HSE06 (partly with r2SCAN force constants) + T-matrix and Boltzmann transport gives Fe at the Ga position in gallium nitride (GaN) (charge +1, 4 unpaired electrons, no free-carrier scattering, 1e20 defects/cm³, averaged over directions) (remark: the same calculation in r2SCAN missed its lab check on dopants that give free carriers; the defect's scattering is probably a little low; leaves out scattering by the defect's spin or reorientation; from a small supercell, whose images affect the defect strongly) a phonon thermal conductivity kph at 300 K for a Casimir length of 20 nm of 18.2 W/mK, a phonon thermal conductivity kph at 300 K for a Casimir length of 100 nm of 43.3 W/mK and a phonon thermal conductivity kph at 300 K for a Casimir length of 1000 nm of 87.4 W/mK.